Relaxed structures from a DFT study of the reaction C3H7O* + H2 → iPrOH + H* at a full inhibitor layer of isopropanol (bound by iPrOH → C3H7O* + ½ H2; 5.0 per nm²) on bare TiN(100)

They can include metastable forms and reference structures, such as a clean host or a free molecule. Learned potentials proposed many of the starting structures, and made any amorphous part.

A slab (C27H63N80O9Ti80), relaxed in r2SCAN+rVV10 with the first 80 atoms held:
259
Lattice="13.3585 0 0 0 13.3585 0 0 0 27.5" pbc="T T F"
N 0 0 6
N 6.679 0 6
Ti 4.676 0.668 6
Ti 11.355 0.668 6
N 2.672 1.336 6
N 9.351 1.336 6
Ti 0.668 2.004 6
Ti 7.347 2.004 6
N 5.343 2.672 6
N 12.023 2.672 6
Ti 3.34 3.34 6
Ti 10.019 3.34 6
N 1.336 4.008 6
N 8.015 4.008 6
Ti 6.011 4.676 6
Ti 12.691 4.676 6
N 4.008 5.343 6
N 10.687 5.343 6
Ti 2.004 6.011 6
Ti 8.683 6.011 6
N 0 6.679 6
N 6.679 6.679 6
Ti 4.676 7.347 6
Ti 11.355 7.347 6
N 2.672 8.015 6
N 9.351 8.015 6
Ti 0.668 8.683 6
Ti 7.347 8.683 6
N 5.343 9.351 6
N 12.023 9.351 6
Ti 3.34 10.019 6
Ti 10.019 10.019 6
N 1.336 10.687 6
N 8.015 10.687 6
Ti 6.011 11.355 6
Ti 12.691 11.355 6
N 4.008 12.023 6
N 10.687 12.023 6
Ti 2.004 12.691 6
Ti 8.683 12.691 6
Ti 0 0 8.112
Ti 6.679 0 8.112
N 4.676 0.668 8.112
N 11.355 0.668 8.112
Ti 2.672 1.336 8.112
Ti 9.351 1.336 8.112
N 0.668 2.004 8.112
N 7.347 2.004 8.112
Ti 5.343 2.672 8.112
Ti 12.023 2.672 8.112
N 3.34 3.34 8.112
N 10.019 3.34 8.112
Ti 1.336 4.008 8.112
Ti 8.015 4.008 8.112
N 6.011 4.676 8.112
N 12.691 4.676 8.112
Ti 4.008 5.343 8.112
Ti 10.687 5.343 8.112
N 2.004 6.011 8.112
N 8.683 6.011 8.112
Ti 0 6.679 8.112
Ti 6.679 6.679 8.112
N 4.676 7.347 8.112
N 11.355 7.347 8.112
Ti 2.672 8.015 8.112
Ti 9.351 8.015 8.112
N 0.668 8.683 8.112
N 7.347 8.683 8.112
Ti 5.343 9.351 8.112
Ti 12.023 9.351 8.112
N 3.34 10.019 8.112
N 10.019 10.019 8.112
Ti 1.336 10.687 8.112
Ti 8.015 10.687 8.112
N 6.011 11.355 8.112
N 12.691 11.355 8.112
Ti 4.008 12.023 8.112
Ti 10.687 12.023 8.112
N 2.004 12.691 8.112
N 8.683 12.691 8.112
Ti 4.689 0.714 10.21
Ti 11.38 0.666 10.236
N 2.674 1.336 10.229
Ti 0.677 2.013 10.238
Ti 7.359 2.02 10.231
N 12.026 2.672 10.236
Ti 3.33 3.345 10.232
Ti 10.017 3.333 10.244
N 8.017 4.011 10.228
Ti 6.012 4.674 10.242
Ti 12.689 4.671 10.241
N 4.01 5.352 10.239
Ti 2.007 6.017 10.241
Ti 8.683 6 10.234
N 0.001 6.675 10.234
Ti 11.357 7.33 10.229
Ti 4.684 7.368 10.242
N 9.344 8.013 10.236
Ti 0.649 8.687 10.234
Ti 7.309 8.657 10.209
Ti 3.346 9.967 10.214
Ti 10.057 10.003 10.218
N 1.343 10.683 10.236
N 8.027 10.683 10.236
Ti 6.003 11.323 10.205
Ti 12.694 11.355 10.23
N 3.999 12.025 10.234
N 10.69 12.023 10.23
Ti 1.968 12.7 10.224
Ti 8.701 12.733 10.207
N 6.681 13.357 10.227
N 0.002 0.002 10.269
N 9.361 1.34 10.266
N 5.347 2.683 10.265
N 1.337 4.013 10.27
N 10.684 5.337 10.27
N 6.675 6.673 10.27
N 2.665 8.007 10.269
N 5.341 9.349 10.269
N 12.025 9.346 10.265
Ti 6.687 0.011 12.195
Ti 2.675 1.34 12.227
Ti 12.037 2.667 12.236
Ti 8.006 4.002 12.247
Ti 4.018 5.334 12.239
Ti 13.342 6.669 12.23
Ti 9.358 8.012 12.213
Ti 1.326 10.692 12.234
Ti 8.008 10.689 12.198
Ti 4.024 12.024 12.192
Ti 10.699 12.018 12.212
N 4.685 0.65 12.324
N 11.365 0.655 12.325
N 0.682 2.014 12.332
N 7.356 1.989 12.319
N 3.34 3.343 12.317
N 10.024 3.319 12.319
N 6.007 4.666 12.329
N 12.682 4.673 12.334
N 2.003 6.022 12.331
N 8.667 6.026 12.309
N 11.342 7.328 12.333
N 4.668 7.36 12.322
N 0.648 8.685 12.314
N 7.366 8.697 12.319
N 3.333 10.031 12.296
N 6.02 11.381 12.305
N 12.695 11.355 12.322
N 2.019 12.687 12.346
N 8.682 12.679 12.325
N 10.011 10.02 12.354
Ti 5.337 9.379 12.53
Ti 9.361 1.304 12.588
Ti 5.34 2.656 12.556
Ti 1.351 4.022 12.602
Ti 10.658 5.33 12.605
Ti 6.678 6.708 12.585
Ti 2.66 8.03 12.598
Ti 12.014 9.344 12.583
Ti 0.021 13.35 12.611
H 8.24 3.32 14.304
O 0.011 0.034 14.431
O 9.342 1.231 14.43
O 5.293 2.543 14.386
O 1.382 4.163 14.417
O 10.433 5.197 14.404
O 6.571 6.692 14.404
O 2.582 8.154 14.409
O 11.957 9.348 14.404
O 5.429 9.623 14.364
H 3.151 0.683 14.473
H 11.626 2.17 14.53
H 3.888 5.922 14.451
H 2.303 10.903 14.457
H 7.855 5.088 14.637
H 6.898 11.017 14.616
H 13.29 6.641 14.661
H 8.806 11.998 14.693
H 5.05 4.621 14.948
H 0.771 10.045 14.892
H 13.325 2.584 14.994
C 8.32 4.17 14.996
H 10.236 10.228 15.048
H 9.898 7.772 15.091
H 5.443 0.689 15.198
H 2.835 2.274 15.23
H 12.484 5.147 15.185
C 4.596 5.574 15.217
C 1.788 10.296 15.211
C 6.175 10.437 15.221
H 4.661 11.985 15.198
H 7.591 0.733 15.349
C 3.405 1.345 15.312
C 12.413 2.065 15.289
H 2.061 5.852 15.322
C 4.901 1.631 15.375
H 10.275 3.438 15.406
C 9.774 4.408 15.377
C 13.299 5.831 15.407
C 11.04 9.589 15.443
C 8.678 0.634 15.517
C 12.695 0.594 15.529
C 1.273 5.11 15.463
C 5.648 6.636 15.472
H 5.164 7.618 15.52
C 2.585 9.032 15.512
H 11.737 0.066 15.635
C 9.038 12.522 15.62
H 7.528 8.834 15.673
H 3.63 9.304 15.688
H 7.727 3.843 15.849
H 10.105 12.415 15.819
C 10.432 8.279 15.901
C 5.273 11.442 15.925
H 3.99 5.421 16.112
H 1.709 10.931 16.097
H 3.08 0.805 16.204
H 12.02 2.539 16.192
H 11.217 7.599 16.235
C 6.95 9.586 16.21
H 12.227 11.22 16.196
H 13.094 6.324 16.359
H 8.494 12.049 16.438
H 5.865 12.169 16.487
H 0.993 8.075 16.613
C 11.746 10.317 16.575
H 4.6 10.935 16.621
C 5.295 2.161 16.747
C 9.892 5.064 16.744
C 2.045 8.328 16.747
H 9.732 8.443 16.724
C 0.146 0.402 16.803
H 1.034 1.034 16.783
C 9.036 1.32 16.829
H 6.362 2.381 16.777
H 8.782 2.376 16.821
H 2.395 3.84 16.811
C 1.467 4.414 16.803
H 9.353 6.01 16.766
C 6.353 6.352 16.795
H 7.627 10.194 16.813
H 6.632 5.302 16.877
H 7.254 6.956 16.897
H 2.606 7.412 16.943
H 6.26 9.076 16.885
H 0.456 12.721 16.913
H 10.108 1.223 17.018
H 4.747 3.079 16.972
H 0.64 3.732 17.012
H 10.936 5.251 16.994
H 12.517 9.678 17.012
H 11.038 10.596 17.36
H 5.072 1.425 17.523
H 9.467 4.411 17.511
H 1.512 5.154 17.606
H 5.683 6.59 17.625
H 2.137 8.98 17.619
H 12.906 0.679 17.675
H 8.499 0.845 17.654

A slab (C27H63N80O9Ti80), relaxed in r2SCAN+rVV10 with the first 80 atoms held:
259
Lattice="13.3585 0 0 0 13.3585 0 0 0 27.5" pbc="T T F"
N 0 0 6
N 6.679 0 6
Ti 4.676 0.668 6
Ti 11.355 0.668 6
N 2.672 1.336 6
N 9.351 1.336 6
Ti 0.668 2.004 6
Ti 7.347 2.004 6
N 5.343 2.672 6
N 12.023 2.672 6
Ti 3.34 3.34 6
Ti 10.019 3.34 6
N 1.336 4.008 6
N 8.015 4.008 6
Ti 6.011 4.676 6
Ti 12.691 4.676 6
N 4.008 5.343 6
N 10.687 5.343 6
Ti 2.004 6.011 6
Ti 8.683 6.011 6
N 0 6.679 6
N 6.679 6.679 6
Ti 4.676 7.347 6
Ti 11.355 7.347 6
N 2.672 8.015 6
N 9.351 8.015 6
Ti 0.668 8.683 6
Ti 7.347 8.683 6
N 5.343 9.351 6
N 12.023 9.351 6
Ti 3.34 10.019 6
Ti 10.019 10.019 6
N 1.336 10.687 6
N 8.015 10.687 6
Ti 6.011 11.355 6
Ti 12.691 11.355 6
N 4.008 12.023 6
N 10.687 12.023 6
Ti 2.004 12.691 6
Ti 8.683 12.691 6
Ti 0 0 8.112
Ti 6.679 0 8.112
N 4.676 0.668 8.112
N 11.355 0.668 8.112
Ti 2.672 1.336 8.112
Ti 9.351 1.336 8.112
N 0.668 2.004 8.112
N 7.347 2.004 8.112
Ti 5.343 2.672 8.112
Ti 12.023 2.672 8.112
N 3.34 3.34 8.112
N 10.019 3.34 8.112
Ti 1.336 4.008 8.112
Ti 8.015 4.008 8.112
N 6.011 4.676 8.112
N 12.691 4.676 8.112
Ti 4.008 5.343 8.112
Ti 10.687 5.343 8.112
N 2.004 6.011 8.112
N 8.683 6.011 8.112
Ti 0 6.679 8.112
Ti 6.679 6.679 8.112
N 4.676 7.347 8.112
N 11.355 7.347 8.112
Ti 2.672 8.015 8.112
Ti 9.351 8.015 8.112
N 0.668 8.683 8.112
N 7.347 8.683 8.112
Ti 5.343 9.351 8.112
Ti 12.023 9.351 8.112
N 3.34 10.019 8.112
N 10.019 10.019 8.112
Ti 1.336 10.687 8.112
Ti 8.015 10.687 8.112
N 6.011 11.355 8.112
N 12.691 11.355 8.112
Ti 4.008 12.023 8.112
Ti 10.687 12.023 8.112
N 2.004 12.691 8.112
N 8.683 12.691 8.112
N 6.681 -0.001 10.226
Ti 4.689 0.715 10.21
Ti 11.375 0.661 10.232
N 2.672 1.335 10.232
Ti 0.675 2.009 10.238
Ti 7.349 2.022 10.225
N 12.025 2.671 10.234
Ti 3.333 3.342 10.232
Ti 10.017 3.335 10.237
N 8.017 4.012 10.228
Ti 6.012 4.673 10.239
Ti 12.693 4.672 10.238
N 4.009 5.352 10.24
Ti 2.004 6.017 10.242
Ti 8.684 6.003 10.23
N 0.001 6.675 10.234
Ti 11.361 7.33 10.23
Ti 4.683 7.369 10.237
N 9.347 8.014 10.234
Ti 0.651 8.686 10.239
Ti 7.311 8.66 10.208
Ti 3.346 9.969 10.216
Ti 10.055 10.007 10.227
N 1.341 10.682 10.237
N 8.027 10.684 10.234
Ti 6.005 11.324 10.206
Ti 12.689 11.356 10.235
N 3.999 12.025 10.236
N 10.688 12.022 10.23
Ti 1.968 12.697 10.224
Ti 8.701 12.728 10.214
N 0 0 10.269
N 9.357 1.341 10.263
N 5.345 2.684 10.263
N 1.338 4.011 10.269
N 10.685 5.337 10.267
N 6.675 6.674 10.267
N 2.666 8.007 10.27
N 5.341 9.35 10.27
N 12.026 9.347 10.267
Ti 6.686 0.014 12.194
Ti 2.679 1.336 12.224
Ti 12.029 2.663 12.231
Ti 8.004 4.011 12.241
Ti 4.018 5.333 12.229
Ti 13.346 6.667 12.237
Ti 9.364 8.008 12.21
Ti 1.325 10.691 12.236
Ti 8.004 10.687 12.209
Ti 4.024 12.021 12.195
Ti 10.693 12.023 12.225
N 4.684 0.656 12.332
N 11.357 0.661 12.316
N 0.681 2.008 12.338
N 7.343 1.999 12.304
N 3.345 3.34 12.323
N 10.019 3.321 12.317
N 6.007 4.671 12.333
N 12.685 4.669 12.325
N 2.01 6.018 12.334
N 8.672 6.024 12.312
N 11.344 7.325 12.329
N 4.668 7.353 12.321
N 0.652 8.684 12.316
N 7.366 8.695 12.298
N 3.334 10.034 12.303
N 6.022 11.386 12.302
N 12.695 11.358 12.338
N 2.022 12.686 12.343
N 8.674 12.68 12.332
N 10.011 10.016 12.355
Ti 9.351 1.321 12.546
Ti 5.345 9.382 12.53
Ti 5.345 2.659 12.593
Ti 1.349 4.014 12.598
Ti 10.666 5.322 12.591
Ti 6.681 6.713 12.573
Ti 2.669 8.027 12.602
Ti 12.01 9.342 12.588
Ti 0.009 13.352 12.602
O 5.422 9.575 14.348
O 0.017 0.102 14.421
O 9.292 1.248 14.385
O 5.35 2.573 14.42
H 8.135 3.401 14.372
O 1.365 4.155 14.414
O 10.497 5.15 14.395
O 6.611 6.763 14.391
O 2.594 8.156 14.416
O 11.948 9.293 14.407
H 2.111 10.914 14.485
H 3.427 0.572 14.591
H 12.616 2.877 14.58
H 4.1 5.647 14.598
H 0.256 6.843 14.573
H 7.805 10.985 14.617
H 9.901 11.943 14.551
H 7.968 5.18 14.764
H 5.607 12.17 14.846
H 9.787 7.686 14.856
H 0.687 9.903 14.948
H 12.582 5.431 15.001
H 7.886 9.233 15.003
H 11.438 1.61 15.063
C 8.37 4.216 15.075
H 10.283 3.302 15.212
H 10.251 10.082 15.191
C 1.684 10.242 15.243
H 8.002 13.267 15.226
H 1.089 1.617 15.263
C 12.375 2.101 15.32
H 2.991 2.168 15.266
C 9.866 4.302 15.337
H 5.397 4.638 15.276
H 2.209 5.791 15.285
C 0.095 6.018 15.286
C 7.514 10.202 15.334
C 9.002 0.345 15.413
H 5.721 0.839 15.413
C 0.146 1.086 15.424
C 3.601 1.273 15.415
C 1.335 5.149 15.419
C 4.822 5.549 15.421
H 5.097 7.665 15.388
C 10.026 12.583 15.431
H 11.042 12.978 15.429
C 5.056 1.712 15.49
C 5.716 6.768 15.481
C 2.611 9.059 15.498
C 11.032 9.37 15.472
C 6.001 10.157 15.474
H 3.635 9.428 15.581
C 10.376 8.027 15.715
C 5.41 11.538 15.717
H 11.124 7.26 15.901
H 4.329 11.483 15.863
H 7.832 3.922 15.977
H 1.573 10.853 16.142
H 13.229 6.52 16.229
H 3.277 0.778 16.334
H 12.236 2.639 16.261
H 4.222 5.458 16.331
H 5.766 9.52 16.343
H 7.995 10.467 16.28
H 9.899 11.945 16.306
H 12.243 10.827 16.507
H 9.701 8.085 16.573
H 5.856 12.013 16.595
H 8.246 1.883 16.726
C 11.748 9.877 16.714
C 0.189 0.416 16.789
C 8.963 1.065 16.754
C 5.316 2.39 16.83
H 2.262 3.798 16.826
C 1.413 4.483 16.785
C 10.147 4.782 16.753
C 6.497 6.823 16.788
H 7.22 7.641 16.765
H 1.219 8.011 16.783
C 2.258 8.34 16.79
H 0.961 13.004 16.803
H 6.302 2.851 16.853
H 11.217 4.932 16.91
H 2.9 7.467 16.924
H 9.948 1.473 16.994
H 4.573 3.167 17.018
H 0.504 3.915 16.993
H 9.633 5.723 16.957
H 7.04 5.892 16.961
H 12.506 9.157 17.032
H 12.59 13.305 17.027
H 9.794 4.037 17.47
H 11.042 10.018 17.536
H 8.672 0.376 17.551
H 0.415 1.151 17.565
H 5.259 1.655 17.636
H 1.535 5.236 17.567
H 5.816 6.985 17.627
H 2.402 9.009 17.642

A slab (C24H57N80O8Ti80), relaxed in r2SCAN+rVV10 with the first 80 atoms held:
249
Lattice="13.3585 0 0 0 13.3585 0 0 0 27.5" pbc="T T F"
N 0 0 6
N 6.679 0 6
Ti 4.676 0.668 6
Ti 11.355 0.668 6
N 2.672 1.336 6
N 9.351 1.336 6
Ti 0.668 2.004 6
Ti 7.347 2.004 6
N 5.343 2.672 6
N 12.023 2.672 6
Ti 3.34 3.34 6
Ti 10.019 3.34 6
N 1.336 4.008 6
N 8.015 4.008 6
Ti 6.011 4.676 6
Ti 12.691 4.676 6
N 4.008 5.343 6
N 10.687 5.343 6
Ti 2.004 6.011 6
Ti 8.683 6.011 6
N 0 6.679 6
N 6.679 6.679 6
Ti 4.676 7.347 6
Ti 11.355 7.347 6
N 2.672 8.015 6
N 9.351 8.015 6
Ti 0.668 8.683 6
Ti 7.347 8.683 6
N 5.343 9.351 6
N 12.023 9.351 6
Ti 3.34 10.019 6
Ti 10.019 10.019 6
N 1.336 10.687 6
N 8.015 10.687 6
Ti 6.011 11.355 6
Ti 12.691 11.355 6
N 4.008 12.023 6
N 10.687 12.023 6
Ti 2.004 12.691 6
Ti 8.683 12.691 6
Ti 0 0 8.112
Ti 6.679 0 8.112
N 4.676 0.668 8.112
N 11.355 0.668 8.112
Ti 2.672 1.336 8.112
Ti 9.351 1.336 8.112
N 0.668 2.004 8.112
N 7.347 2.004 8.112
Ti 5.343 2.672 8.112
Ti 12.023 2.672 8.112
N 3.34 3.34 8.112
N 10.019 3.34 8.112
Ti 1.336 4.008 8.112
Ti 8.015 4.008 8.112
N 6.011 4.676 8.112
N 12.691 4.676 8.112
Ti 4.008 5.343 8.112
Ti 10.687 5.343 8.112
N 2.004 6.011 8.112
N 8.683 6.011 8.112
Ti 0 6.679 8.112
Ti 6.679 6.679 8.112
N 4.676 7.347 8.112
N 11.355 7.347 8.112
Ti 2.672 8.015 8.112
Ti 9.351 8.015 8.112
N 0.668 8.683 8.112
N 7.347 8.683 8.112
Ti 5.343 9.351 8.112
Ti 12.023 9.351 8.112
N 3.34 10.019 8.112
N 10.019 10.019 8.112
Ti 1.336 10.687 8.112
Ti 8.015 10.687 8.112
N 6.011 11.355 8.112
N 12.691 11.355 8.112
Ti 4.008 12.023 8.112
Ti 10.687 12.023 8.112
N 2.004 12.691 8.112
N 8.683 12.691 8.112
Ti 4.686 0.707 10.219
Ti 11.369 0.663 10.224
N 2.674 1.339 10.23
Ti 0.678 2.014 10.233
Ti 7.357 2.019 10.236
N 12.027 2.68 10.24
Ti 3.336 3.343 10.236
Ti 10.013 3.336 10.242
N 8.02 4.012 10.234
Ti 6.015 4.665 10.244
Ti 12.697 4.702 10.241
N 4.007 5.352 10.241
Ti 1.975 5.989 10.23
Ti 8.684 6.008 10.248
N 0.003 6.679 10.228
Ti 11.375 7.325 10.238
Ti 4.716 7.361 10.224
N 9.35 8.011 10.243
Ti 0.612 8.674 10.22
Ti 7.309 8.659 10.21
Ti 3.364 10.009 10.219
Ti 10.061 9.996 10.217
N 1.34 10.681 10.234
N 8.027 10.684 10.235
Ti 5.999 11.322 10.207
Ti 12.692 11.364 10.23
N 4.001 12.035 10.23
N 10.686 12.021 10.225
Ti 1.972 12.709 10.217
Ti 8.698 12.737 10.206
N 6.679 13.357 10.231
N -0.001 0.005 10.263
N 9.359 1.343 10.264
N 5.346 2.679 10.269
N 1.334 4.006 10.268
N 10.686 5.34 10.274
N 6.684 6.669 10.272
N 2.667 8.009 10.251
N 5.342 9.35 10.267
N 12.021 9.348 10.272
Ti 6.684 0.011 12.202
Ti 2.675 1.34 12.233
Ti 12.024 2.663 12.219
Ti 4.009 5.328 12.239
Ti 2.68 8.039 12.221
Ti 9.353 8.014 12.231
Ti 1.319 10.697 12.216
Ti 8.005 10.69 12.192
Ti 4.012 12.006 12.206
Ti 10.692 12.02 12.206
N 4.681 0.652 12.329
N 11.36 0.665 12.318
N 0.666 1.994 12.333
N 7.355 1.99 12.329
N 3.335 3.346 12.332
N 10.028 3.319 12.331
Ti 8.016 4.003 12.252
N 6.007 4.659 12.331
N 12.69 4.666 12.332
N 2.023 6.022 12.317
N 8.673 6.022 12.327
N 11.342 7.34 12.336
N 4.658 7.365 12.326
N 0.676 8.704 12.332
N 7.364 8.695 12.319
N 3.322 10.028 12.34
N 10.002 10.03 12.323
N 6.022 11.377 12.321
N 12.689 11.355 12.324
N 2.019 12.689 12.333
N 8.677 12.679 12.314
Ti 0.014 6.696 12.398
Ti 0.013 0.005 12.6
Ti 9.367 1.3 12.602
Ti 5.341 2.653 12.585
Ti 1.337 4.015 12.62
Ti 10.693 5.337 12.618
Ti 6.661 6.699 12.588
Ti 5.347 9.383 12.556
Ti 12.005 9.354 12.629
H 0.119 6.738 14.136
O 9.333 1.134 14.433
O 5.275 2.517 14.409
H 8.251 3.386 14.387
O 1.258 4.021 14.417
O 10.534 5.189 14.418
H 3.719 5.991 14.449
O 6.488 6.666 14.396
O 11.868 9.367 14.422
O 5.422 9.601 14.381
O 13.355 13.238 14.414
H 3.019 0.783 14.481
H 9.079 11.805 14.587
H 9.215 9.189 14.746
H 1.031 10.714 14.705
H 7.997 5.157 14.766
H 9.91 7.524 14.808
H 3.856 11.749 14.778
H 4.857 4.675 14.946
H 6.306 11.37 14.887
H 12.565 2.403 15.023
H 12.178 11.695 15.042
C 8.429 4.212 15.094
H 12.896 4.876 15.087
H 7.585 0.372 15.171
H 2.788 2.427 15.163
C 4.438 5.649 15.209
H 5.29 0.677 15.283
C 3.287 1.466 15.302
H 10.389 3.379 15.345
C 9.815 8.485 15.33
C 5.631 10.612 15.326
C 8.661 0.406 15.432
C 4.796 1.656 15.411
C 9.915 4.368 15.39
C 5.537 6.679 15.442
C 13.039 12.279 15.396
C 0.326 4.216 15.467
H 5.094 7.681 15.453
C 9.194 12.34 15.532
C 11.199 9.056 15.618
C 0.85 11.333 15.593
C 4.307 11.275 15.66
H 1.747 11.909 15.815
H 10.254 12.364 15.789
C 13.1 2.872 15.856
H 12.18 7.167 15.886
H 7.874 3.908 15.982
H 3.6 10.521 16.014
H 0.536 2.182 16.141
H 3.833 5.521 16.109
H 2.884 0.99 16.2
H 11.076 10 16.176
H 1.442 5.852 16.299
H 9.278 8.288 16.261
H 7.207 9.515 16.304
H 8.665 11.78 16.307
C 12.04 8.095 16.442
H 0.657 10.638 16.413
H 4.422 12.046 16.426
H 11.933 0.386 16.524
C 1.023 4.9 16.628
H 13.026 8.52 16.638
C 6.289 10.039 16.571
H 8.453 2.126 16.732
H 12.403 2.976 16.692
C 12.684 12.974 16.7
C 8.815 1.103 16.777
C 5.169 2.217 16.776
H 6.238 2.419 16.823
C 10.138 4.97 16.769
C 6.235 6.433 16.773
H 11.198 5.159 16.938
H 6.551 5.393 16.865
H 9.6 5.915 16.863
H 7.114 7.073 16.863
H 4.631 3.149 16.959
H 1.825 4.266 17.018
H 0.208 0.091 17.134
H 9.869 1.126 17.062
H 5.62 9.332 17.066
H 6.53 10.837 17.278
H 0.314 5.096 17.437
H 11.551 7.883 17.396
H 12.29 12.253 17.422
H 9.775 4.287 17.541
H 8.258 0.57 17.551
H 4.914 1.508 17.568
H 5.558 6.659 17.6
